Relaxed structures from a DFT study of interstitial Cu at the threading screw (c-type) dislocation in GaN (P63mc)

They can include metastable forms and reference structures, such as a clean host or a free molecule. Learned potentials proposed many of the starting structures, and made any amorphous part.

The defect in the dipole's cell (CuGa336N336, charge -1), relaxed in r2SCAN:
673
Lattice="17.5781 -19.2567 2.5678 20.6375 19.2567 -2.5087 0 0 10.3674" pbc="T T T"
N 15.403 13.264 -1.415
N 16.978 10.518 -1.348
N 23.316 10.564 -1.292
N 24.899 13.327 -1.28
N 20.145 10.548 -1.242
N 18.555 13.306 -1.198
N 21.726 13.323 -1.158
N 20.126 16.082 -0.952
N 23.297 16.092 -0.986
Ga 13.752 8.686 -0.928
Ga 26.532 8.714 -0.859
Ga 15.356 11.43 -0.815
Ga 15.346 5.943 -0.662
Ga 16.946 8.691 -0.688
Ga 23.332 8.728 -0.652
Ga 24.929 11.473 -0.717
Ga 24.926 5.986 -0.649
Ga 20.139 8.713 -0.594
Ga 18.54 11.454 -0.624
Ga 21.733 11.47 -0.592
Ga 16.939 14.202 -0.593
Ga 18.544 5.957 -0.508
Ga 21.736 5.973 -0.502
Ga 20.129 14.212 -0.464
Ga 23.323 14.22 -0.503
Ga 16.952 3.209 -0.328
Ga 20.142 3.22 -0.277
Ga 23.324 3.231 -0.336
Ga 18.527 16.96 -0.253
N 4.252 3.239 -0.247
Ga 21.708 16.964 -0.224
N 30.6 1.219 -0.089
Ga 12.195 0.46 0.023
Ga 15.381 0.465 -0.008
Ga 18.562 0.467 0.001
Ga 21.73 0.475 0.004
N 7.495 3.226 0.06
N 32.835 3.322 0.063
N 9.261 0.388 0.237
Ga 2.634 2.288 0.237
Ga 23.378 -2.275 0.358
Ga 5.828 2.284 0.357
Ga 34.441 2.299 0.408
Ga 13.823 -2.284 0.487
N 9.052 5.943 0.497
N 31.22 6.005 0.536
Ga 26.57 -2.278 0.575
N 10.619 8.694 0.683
Ga 24.975 -5.034 0.753
N 8.947 -3.145 0.787
N 10.737 3.209 0.805
N 29.654 8.756 0.775
N 7.431 -5.926 0.936
Ga 12.242 -5.023 0.921
Ga 10.633 -2.244 0.946
Ga 9.05 2.382 0.873
N 29.437 3.378 0.856
Ga 7.394 5.028 0.872
Ga 32.9 5.109 0.892
Ga 31.239 2.649 0.966
N 12.22 5.938 0.965
N 28.005 6.052 0.974
N 13.792 8.689 1.027
Ga 28.139 -5.056 1.149
N 31.451 -3.256 1.098
Ga 8.986 7.773 1.141
N 26.466 8.768 1.096
N 15.391 11.432 1.138
Ga 10.649 -7.772 1.164
N 24.892 11.511 1.238
N 5.816 -3.165 1.324
N 15.369 5.915 1.294
N 24.861 6.007 1.303
N 16.963 8.682 1.265
N 23.297 8.743 1.301
N 18.552 11.461 1.329
Ga 29.741 -7.812 1.421
Ga 9.063 -4.985 1.377
Ga 29.811 -2.296 1.415
Cu 29.624 0.011 1.363
N 13.796 3.133 1.436
N 26.382 3.294 1.369
Ga 10.582 5.019 1.387
Ga 29.641 5.151 1.41
N 18.545 5.932 1.446
N 20.133 8.709 1.359
N 21.72 11.488 1.361
N 16.978 14.218 1.36
Ga 7.48 -7.774 1.52
N 34.541 -3.177 1.497
N 21.714 5.957 1.451
Ga 12.163 7.781 1.526
N 20.137 14.238 1.49
N 23.307 14.258 1.451
N 27.757 0.603 1.623
N 16.963 3.164 1.629
N 23.29 3.201 1.618
Ga 28.094 7.856 1.59
Ga 13.755 10.531 1.629
Ga 31.346 -5.086 1.653
N 7.164 -0.374 1.669
N 20.134 3.182 1.678
Ga 26.515 10.588 1.74
N 18.551 16.995 1.701
N 21.716 17.003 1.731
Ga 5.878 -5.032 1.797
N 4.17 -0.392 1.811
N 32.975 -0.35 1.835
Ga 15.346 7.778 1.832
Ga 15.366 13.254 1.817
Ga 7.398 -2.254 1.897
N 1.039 -0.409 1.855
N 36.107 -0.407 1.912
N 15.404 0.394 1.948
N 24.854 0.427 1.925
Ga 28.008 2.418 1.91
Ga 13.75 5.024 1.864
Ga 26.488 5.128 1.861
Ga 24.913 7.843 1.874
Ga 16.95 10.523 1.883
Ga 23.327 10.573 1.94
Ga 24.925 13.327 1.949
N 12.246 0.288 1.978
N 18.568 0.418 1.957
N 21.726 0.428 1.959
Ga 18.543 7.789 1.996
Ga 21.733 7.81 2.01
Ga 20.138 10.547 1.989
Ga 18.541 13.284 2.03
Ga 32.924 -2.284 2.11
Ga 12.227 2.217 2.053
Ga 16.947 5.039 2.095
Ga 23.324 5.071 2.095
Ga 21.73 13.307 2.072
Ga 4.251 -2.281 2.194
N 2.627 2.351 2.193
Ga 20.139 5.052 2.165
Ga 23.321 16.059 2.242
N 15.403 -16.017 2.326
N 18.616 -16.02 2.259
N 17.01 -2.337 2.278
N 20.197 -2.33 2.252
N 23.389 -2.33 2.316
Ga 8.805 0.342 2.312
Ga 15.376 2.286 2.316
Ga 24.906 2.328 2.271
N 5.809 2.377 2.306
Ga 20.126 16.043 2.276
N 13.834 -2.36 2.438
Ga 18.555 2.299 2.395
Ga 21.734 2.309 2.392
N 34.467 2.37 2.367
N 17.011 -13.281 2.517
N 20.217 -13.284 2.515
N 18.612 -5.071 2.483
N 21.806 -5.071 2.52
N 26.615 -2.32 2.542
N 18.614 -10.546 2.613
N 17.016 -7.806 2.637
N 20.213 -7.809 2.614
N 15.418 -5.077 2.591
Ga 2.61 0.462 2.594
Ga 5.72 0.472 2.59
N 23.427 -13.294 2.69
N 13.82 -13.242 2.68
N 15.417 -10.533 2.7
N 21.817 -10.55 2.682
N 23.412 -7.808 2.742
N 25.004 -5.059 2.709
Ga 16.995 -0.454 2.699
Ga 20.159 -0.448 2.695
Ga 23.317 -0.436 2.708
Ga 26.489 -0.381 2.681
Ga 34.541 0.462 2.682
Ga 37.679 0.457 2.67
Ga 31.499 0.592 2.711
Ga 17.016 -16.969 2.811
N 13.815 -7.807 2.811
Ga 13.841 -0.459 2.755
N 8.966 2.269 2.829
N 7.423 5.056 2.825
N 32.872 5.14 2.847
N 25.016 -10.561 2.908
N 12.205 -10.519 2.94
N 12.232 -5.086 2.873
N 10.679 -2.42 2.906
N 31.286 2.511 2.859
N 26.599 -7.813 3.015
Ga 18.611 -3.202 2.974
Ga 21.794 -3.196 2.998
Ga 4.207 3.211 2.98
Ga 15.424 -14.214 3.146
Ga 18.612 -14.219 3.068
Ga 21.795 -14.222 3.15
N 10.611 -7.759 3.121
N 28.192 -5.073 3.106
Ga 15.441 -3.209 3.071
Ga 24.99 -3.166 3.144
Ga 10.716 -0.534 3.111
N 9.032 7.759 3.099
Ga 17.021 -11.465 3.25
Ga 20.204 -11.466 3.243
Ga 17.029 -5.956 3.208
Ga 20.207 -5.954 3.176
Ga 18.616 -8.71 3.26
Ga 21.798 -8.709 3.317
Ga 23.389 -5.946 3.292
N 9.01 -4.985 3.338
Ga 7.379 3.177 3.273
Ga 32.957 3.277 3.311
N 10.628 4.966 3.348
Ga 23.384 -11.472 3.399
Ga 13.842 -11.436 3.414
Ga 15.437 -8.706 3.356
N 29.785 -7.809 3.378
Ga 13.854 -5.968 3.396
Ga 12.302 -3.237 3.373
N 29.898 -2.475 3.379
N 29.633 5.107 3.363
Ga 24.973 -8.719 3.524
N 7.432 -7.741 3.478
N 12.206 7.744 3.484
N 28.065 7.824 3.549
Ga 12.241 -8.692 3.593
Ga 26.551 -5.958 3.573
N 31.413 -5.093 3.602
Ga 28.17 -3.216 3.621
N 13.793 10.517 3.584
Ga 10.65 -11.439 3.724
Ga 10.656 -5.926 3.744
Ga 8.98 5.92 3.722
N 26.486 10.58 3.696
Ga 28.15 -8.72 3.849
N 5.844 -4.975 3.755
N 13.797 4.981 3.821
N 26.463 5.082 3.821
Ga 31.299 5.976 3.767
N 15.379 7.757 3.787
N 24.892 7.822 3.829
N 16.97 10.526 3.835
N 15.386 13.287 3.767
Ga 9.063 -8.678 3.93
N 7.429 -2.169 3.856
Ga 29.784 -0.621 3.897
N 27.97 2.321 3.86
Ga 29.646 3.261 3.931
N 18.555 7.775 3.949
Ga 10.573 8.692 3.91
N 20.142 10.549 3.942
N 23.312 10.571 3.894
N 24.895 13.335 3.905
Ga 29.742 -5.97 3.997
Ga 9.079 -3.162 3.992
N 12.241 2.175 3.998
Ga 10.565 3.134 3.999
N 16.967 5.008 4.05
N 21.726 7.797 3.964
Ga 29.705 8.734 4.003
N 18.553 13.303 3.984
N 21.723 13.326 4.026
N 32.991 -2.27 4.055
N 20.14 5.026 4.119
N 23.306 5.046 4.051
Ga 7.477 -5.922 4.164
N 4.256 -2.231 4.15
N 24.875 2.291 4.23
Ga 12.155 5.927 4.193
Ga 28.112 5.997 4.233
N 20.119 16.082 4.232
N 23.293 16.095 4.198
Ga 31.37 -3.288 4.329
N 15.381 2.245 4.27
N 18.556 2.263 4.349
N 21.724 2.274 4.347
Ga 13.751 8.692 4.255
Ga 26.52 8.741 4.33
Ga 15.347 11.444 4.366
N 2.652 0.502 4.546
N 5.852 0.534 4.522
Ga 15.345 5.945 4.521
Ga 24.917 6.001 4.537
Ga 16.943 8.697 4.495
Ga 23.326 8.735 4.534
Ga 24.924 11.483 4.469
Ga 5.896 -3.174 4.55
N 20.151 -0.485 4.65
N 34.531 0.494 4.634
N 37.69 0.495 4.624
Ga 26.497 3.276 4.603
Ga 20.136 8.715 4.59
Ga 18.538 11.453 4.559
Ga 21.729 11.473 4.593
Ga 16.938 14.194 4.591
Ga 34.522 -3.236 4.716
N 13.773 -0.508 4.711
N 16.972 -0.492 4.653
N 23.307 -0.483 4.663
N 26.415 -0.471 4.658
N 31.356 0.415 4.7
Ga 13.742 3.197 4.659
Ga 18.542 5.96 4.676
Ga 21.733 5.977 4.682
Ga 20.126 14.212 4.72
Ga 23.32 14.224 4.682
N 17.022 -16.911 4.768
Ga 28.042 0.525 4.829
Ga 23.326 3.242 4.845
N 18.595 -3.227 4.929
Ga 7.506 -0.405 4.909
N 4.255 3.239 4.936
Ga 16.953 3.21 4.856
Ga 20.143 3.222 4.907
Ga 18.515 16.954 4.932
N 18.612 -14.171 5.023
N 15.39 -3.23 5.027
N 21.798 -3.227 4.955
Ga 4.261 -0.45 5.046
Ga 21.703 16.965 4.961
N 15.417 -14.163 5.102
N 21.805 -14.169 5.103
N 20.209 -5.965 5.13
N 25.009 -3.225 5.106
Ga 1.065 -0.462 5.087
Ga 32.939 -0.518 5.057
Ga 36.103 -0.474 5.146
N 10.463 -0.405 5.092
Ga 24.887 0.513 5.145
N 17.012 -11.433 5.204
N 20.212 -11.438 5.196
N 18.611 -8.7 5.213
N 17.005 -5.962 5.162
N 23.415 -5.97 5.248
Ga 12.196 0.461 5.207
Ga 15.382 0.466 5.177
Ga 18.565 0.469 5.186
Ga 21.736 0.48 5.19
N 7.497 3.225 5.243
N 32.888 3.257 5.238
N 15.41 -8.691 5.309
N 21.814 -8.707 5.271
N 12.165 -3.202 5.336
N 23.411 -11.455 5.352
N 13.817 -11.412 5.369
N 13.796 -5.956 5.352
N 9.262 0.388 5.422
Ga 2.64 2.287 5.422
Ga 15.441 -16.045 5.548
Ga 18.613 -16.046 5.487
N 12.202 -8.686 5.55
N 25.012 -8.728 5.479
N 26.611 -5.974 5.531
Ga 17.006 -2.283 5.507
Ga 20.194 -2.28 5.48
Ga 23.382 -2.266 5.54
Ga 5.83 2.283 5.541
N 28.249 -3.192 5.59
Ga 34.497 2.266 5.599
Ga 17.023 -13.293 5.747
Ga 20.2 -13.294 5.745
N 10.613 -11.435 5.682
N 10.59 -5.926 5.703
Ga 18.612 -5.032 5.713
Ga 21.798 -5.03 5.749
Ga 13.824 -2.282 5.671
Ga 26.566 -2.245 5.728
N 9.052 5.94 5.681
N 31.247 5.963 5.725
Ga 18.613 -10.54 5.843
N 28.198 -8.739 5.806
Ga 20.207 -7.786 5.844
Ga 15.427 -5.034 5.821
Ga 31.324 2.257 5.818
Ga 13.856 -13.264 5.918
Ga 23.379 -13.305 5.917
Ga 15.436 -10.529 5.934
Ga 21.796 -10.544 5.911
N 9.021 -8.684 5.887
Ga 17.024 -7.783 5.869
Ga 24.978 -5.02 5.938
N 29.625 3.201 5.874
N 10.619 8.687 5.865
Ga 13.836 -7.782 6.043
Ga 23.391 -7.789 5.971
N 29.793 -5.97 5.953
N 8.946 -3.141 5.971
N 10.738 3.207 5.99
N 29.665 8.731 5.959
Ga 24.979 -10.561 6.135
N 7.43 -5.917 6.12
Ga 12.244 -5.018 6.105
Ga 10.634 -2.242 6.13
Ga 9.05 2.381 6.057
Ga 7.394 5.026 6.055
Ga 32.897 5.034 6.091
N 12.222 5.935 6.149
Ga 12.244 -10.528 6.171
Ga 26.565 -7.795 6.241
N 28.094 5.953 6.188
N 13.794 8.682 6.21
Ga 10.652 -7.761 6.349
Ga 28.144 -5.017 6.316
N 31.381 -3.18 6.267
Ga 8.985 7.769 6.324
N 26.495 8.729 6.286
N 15.397 11.419 6.318
N 16.968 8.676 6.448
N 24.903 11.497 6.424
N 5.814 -3.161 6.509
N 15.372 5.912 6.478
N 24.908 5.957 6.491
N 20.141 8.702 6.544
N 23.316 8.723 6.488
N 18.558 11.456 6.513
N 21.727 11.481 6.546
N 16.984 14.21 6.546
Ga 29.739 -7.799 6.605
Ga 9.063 -4.98 6.562
N 13.799 3.131 6.62
N 26.508 3.173 6.558
Ga 10.583 5.018 6.57
Ga 29.737 4.974 6.599
N 18.553 5.927 6.63
N 21.733 5.945 6.637
N 23.311 14.253 6.636
Ga 7.478 -7.763 6.706
N 34.534 -3.194 6.673
Ga 29.704 -2.259 6.66
Ga 12.164 7.777 6.71
N 20.14 14.237 6.674
Ga 31.326 -5.044 6.822
N 28.214 0.352 6.831
N 16.97 3.161 6.813
N 23.336 3.18 6.803
Ga 28.125 7.793 6.777
Ga 13.759 10.522 6.812
N 7.163 -0.372 6.854
N 20.152 3.176 6.863
Ga 26.527 10.563 6.924
N 18.548 16.998 6.887
N 21.715 17.003 6.915
Ga 5.876 -5.028 6.981
N 1.029 -0.409 7.041
N 4.166 -0.391 6.995
N 32.925 -0.433 7.009
Ga 13.752 5.022 7.048
Ga 26.539 5.051 7.04
Ga 15.349 7.774 7.016
Ga 15.378 13.235 6.999
Ga 7.397 -2.252 7.082
N 36.078 -0.414 7.103
N 15.41 0.392 7.132
N 18.582 0.416 7.141
N 21.764 0.422 7.145
N 24.957 0.407 7.106
Ga 28.165 2.297 7.051
Ga 24.935 7.809 7.057
Ga 16.956 10.515 7.066
Ga 23.335 10.56 7.123
Ga 24.93 13.318 7.132
N 12.249 0.286 7.162
Ga 12.23 2.216 7.238
Ga 18.549 7.784 7.18
Ga 21.742 7.801 7.195
Ga 20.143 10.542 7.173
Ga 18.547 13.28 7.216
Ga 32.914 -2.328 7.294
N 29.447 -0.357 7.261
Ga 16.952 5.037 7.279
Ga 20.149 5.047 7.349
Ga 23.344 5.054 7.282
Ga 21.734 13.303 7.255
N 18.625 -16.019 7.441
Ga 4.248 -2.279 7.378
N 20.204 -2.33 7.436
N 2.626 2.351 7.377
Ga 23.322 16.057 7.425
N 15.426 -16.018 7.504
N 17.014 -2.338 7.461
N 23.406 -2.335 7.499
Ga 8.806 0.343 7.497
Ga 15.381 2.285 7.5
Ga 24.953 2.304 7.471
N 5.808 2.378 7.49
Ga 20.125 16.045 7.46
N 13.835 -2.362 7.622
Ga 18.565 2.297 7.579
Ga 21.756 2.305 7.577
N 34.474 2.337 7.554
N 17.014 -13.282 7.701
N 20.218 -13.284 7.699
N 18.612 -5.071 7.666
N 21.807 -5.07 7.703
N 26.641 -2.389 7.703
Ga 31.317 0.421 7.685
N 18.613 -10.546 7.796
N 17.014 -7.808 7.822
N 20.212 -7.809 7.797
N 15.418 -5.079 7.775
Ga 2.603 0.461 7.778
Ga 5.718 0.473 7.774
N 31.322 2.298 7.765
N 13.813 -13.271 7.872
N 23.426 -13.297 7.874
N 21.816 -10.551 7.865
N 15.413 -10.541 7.887
N 23.41 -7.813 7.925
N 25.001 -5.071 7.893
Ga 13.844 -0.46 7.939
Ga 17.003 -0.455 7.882
Ga 26.554 -0.465 7.854
Ga 20.179 -0.448 7.879
Ga 23.364 -0.441 7.892
Ga 34.478 0.436 7.864
Ga 37.658 0.454 7.852
Ga 17.032 -16.971 7.996
N 13.814 -7.812 7.996
N 8.966 2.268 8.014
N 7.422 5.054 8.008
N 32.857 5.06 8.039
N 25.013 -10.568 8.09
N 12.204 -10.533 8.127
N 12.232 -5.089 8.057
N 10.679 -2.422 8.09
N 26.593 -7.835 8.194
Ga 18.615 -3.201 8.158
Ga 21.801 -3.195 8.182
Ga 4.205 3.21 8.164
Ga 15.43 -14.221 8.332
Ga 18.614 -14.219 8.253
Ga 21.795 -14.224 8.334
N 10.612 -7.768 8.306
N 28.183 -5.139 8.271
Ga 15.443 -3.21 8.255
Ga 24.998 -3.181 8.338
Ga 10.716 -0.536 8.295
N 9.03 7.756 8.282
Ga 17.021 -11.467 8.435
Ga 20.204 -11.466 8.427
Ga 18.615 -8.711 8.445
Ga 17.028 -5.958 8.392
Ga 20.207 -5.953 8.36
Ga 32.857 3.162 8.443
Ga 15.434 -8.713 8.541
Ga 21.795 -8.711 8.501
Ga 23.386 -5.951 8.476
N 9.011 -4.989 8.523
Ga 7.378 3.176 8.456
N 10.627 4.964 8.532
Ga 13.836 -11.458 8.6
Ga 23.382 -11.476 8.582
N 29.787 -7.826 8.561
Ga 13.853 -5.972 8.58
Ga 12.302 -3.24 8.557
N 29.892 -2.628 8.573
N 29.661 4.884 8.564
Ga 24.967 -8.729 8.707
N 7.437 -7.753 8.663
N 12.206 7.741 8.668
N 28.082 7.767 8.73
Ga 12.24 -8.704 8.779
Ga 26.54 -5.989 8.757
N 31.427 -5.129 8.772
Ga 28.148 -3.322 8.839
N 13.797 10.509 8.769
Ga 10.655 -11.476 8.912
Ga 10.656 -5.933 8.928
N 5.847 -4.979 8.939
Ga 8.979 5.918 8.906
Ga 31.269 5.898 8.941
N 26.494 10.558 8.878
Ga 28.149 -8.729 9.032
N 7.429 -2.171 9.04
N 27.93 2.206 9.014
N 13.797 4.979 9.005
N 26.464 5.036 8.989
N 15.381 7.753 8.971
N 24.899 7.805 9.009
Ga 9.066 -8.698 9.114
N 18.559 7.772 9.133
N 21.73 7.792 9.147
Ga 10.573 8.687 9.094
Ga 29.75 -5.992 9.179
Ga 9.079 -3.165 9.175
N 32.995 -2.294 9.246
N 12.24 2.173 9.182
Ga 10.563 3.133 9.182
N 16.968 5.007 9.233
N 23.309 5.034 9.235
Ga 29.704 8.707 9.185
Ga 7.479 -5.931 9.347
N 4.256 -2.233 9.334
Ga 29.636 -0.906 9.31
Ga 29.705 2.923 9.28
N 20.141 5.023 9.302
N 24.869 2.26 9.421
Ga 12.155 5.924 9.377
Ga 28.14 5.912 9.388
Ga 31.402 -3.347 9.527
N 15.38 2.244 9.454
N 18.554 2.261 9.532
N 21.721 2.269 9.529
N 31.278 0.14 9.597
Ga 5.896 -3.177 9.733
N 2.647 0.502 9.73
N 5.85 0.534 9.706
N 26.358 -0.572 9.791
N 16.969 -0.494 9.836
N 20.145 -0.489 9.83
N 23.293 -0.497 9.839
N 34.49 0.504 9.819
N 37.677 0.498 9.806
Ga 13.742 3.196 9.842
Ga 26.494 3.254 9.791
Ga 34.527 -3.243 9.907
N 13.772 -0.51 9.895
N 17.019 -16.915 9.952
N 18.593 -3.23 10.113
N 21.794 -3.233 10.138
Ga 7.505 -0.406 10.091
Ga 27.88 0.542 10.104
N 18.609 -14.174 10.207
N 15.388 -3.233 10.211
Ga 4.258 -0.45 10.229
Ga 32.918 -0.524 10.24
N 15.413 -14.178 10.287
N 21.803 -14.17 10.287
N 17.003 -5.966 10.346
N 20.206 -5.969 10.314
N 25.002 -3.243 10.299
Ga 1.056 -0.459 10.268
Ga 36.082 -0.463 10.323
N 10.462 -0.407 10.275
Ga 24.875 0.481 10.341
N 17.008 -11.44 10.388
N 20.209 -11.44 10.38
N 18.608 -8.704 10.397
N 23.409 -5.978 10.432
N 23.408 -11.458 10.536
N 15.405 -8.701 10.494
N 21.81 -8.711 10.455
N 13.794 -5.963 10.536
N 12.165 -3.206 10.52
N 13.806 -11.44 10.552
Ga 15.426 -16.061 10.736
Ga 18.608 -16.05 10.671
N 12.197 -8.706 10.735
N 25.006 -8.738 10.663
N 26.601 -6.001 10.716
Ga 17.005 -2.285 10.691
Ga 20.191 -2.282 10.663
N 28.219 -3.272 10.794
Ga 17.016 -13.3 10.93
Ga 20.197 -13.296 10.928
N 10.605 -11.488 10.868
N 10.59 -5.935 10.887
Ga 18.61 -5.035 10.896
Ga 21.795 -5.034 10.932
Ga 18.609 -10.543 11.027
N 28.196 -8.747 10.99
Ga 20.204 -7.789 11.028
Ga 15.424 -5.038 11.005
Ga 13.832 -13.304 11.092
Ga 23.377 -13.308 11.101
Ga 15.425 -10.544 11.115
Ga 21.793 -10.546 11.095
N 9.022 -8.704 11.07
Ga 17.019 -7.789 11.052
N 29.799 -5.988 11.139
Ga 13.831 -7.792 11.226
Ga 23.388 -7.794 11.155
Ga 24.976 -10.566 11.319
Ga 12.232 -10.555 11.351
Ga 26.56 -7.809 11.427
